DFT results

| compound | symmetry | system | method | remark | E_f [eV] |
|---|---|---|---|---|---|
| Li6NCl3 | #164 | neutral chlorine-on-nitrogen antisite defect, vs. pure elements, 40 atoms/cell | r2SCAN | - | 2.20 |
| MgLaRu2Ge2 | #99 | neutral germanium-on-ruthenium antisite defect, vs. pure elements, 24 atoms/cell | PBEsol | - | 1.69 |
| Ga6Al2As7Sb | #25 | neutral gallium vacancy defect (site 3 of 3), vs. pure elements, 32 atoms/cell | HSE06 | doubtful: it includes the strain energy of another functional's geometry | 3.75 |
| Nb2Pt9Au | #123 | neutral niobium vacancy defect, vs. pure elements, 24 atoms/cell | PBEsol | - | 3.71 |
| TiRh2Ni | #123 | neutral nickel-on-rhodium antisite defect, vs. pure elements, 32 atoms/cell | r²SCAN+rVV10 | - | 0.38 |
| Ca2MgPt4Al3 | #115 | neutral calcium vacancy defect, vs. pure elements, 40 atoms/cell | PBEsol | - | 3.23 |
| Au4In10Bi | P-1 | neutral B interstitial, 30-atom cell, from the pure elements | HSE06 | doubtful: it includes the strain energy of another functional's geometry | 2.61 |
| Rb2PdAgF6 | I4/mmm | neutral Rb vacancy, 30-atom cell, from the pure elements | MACE-MPA-0 (machine-learned potential) | - | 4.17 |